First-principles data

At the DFT (LDA) level, L1₁-ordered CuPt (on the lattice of NiPt) shows a mean magnitude of the group velocity on the Fermi surface of 7.750 10⁵ m/s.
At the PW91 level, ZrNbN<sub>2</sub> (#123) (remark: doubtful) shows a mean magnitude of the group velocity on the Fermi surface of 8.127 10⁵ m/s.
At the DFT (LDA) level, NbAlN<sub>2</sub> (#164) (-2.4% biaxial strain in the (0001) plane) (remark: doubtful) shows a mean magnitude of the group velocity on the Fermi surface of 4.635 10⁵ m/s.
At the DFT-PBE level, body-centered cubic Ag shows a mean magnitude of the group velocity on the Fermi surface of 13.63 10⁵ m/s, an elastic stiffness constant C<sub>11</sub> of 82.10 GPa, an elastic stiffness constant C<sub>12</sub> of 90.76 GPa and an elastic stiffness constant C<sub>44</sub> of 52.56 GPa.
At the SCAN level, V<sub>2</sub>MoRu (#225) (remark: doubtful) shows a mean magnitude of the group velocity on the Fermi surface of 3.121 10⁵ m/s.
According to DFT-PBEsol, NbW (#166) (remark: doubtful) has a mean magnitude of the group velocity on the Fermi surface of 4.883 10⁵ m/s.
At the PBEsol+D3(BJ) level, CuSn (#123) (remark: doubtful) shows a mean magnitude of the group velocity on the Fermi surface of 12.15 10⁵ m/s.
At the LDA (VWN) level, hcp Sn (remark: doubtful) shows a mean magnitude of the group velocity on the Fermi surface of 11.97 10⁵ m/s.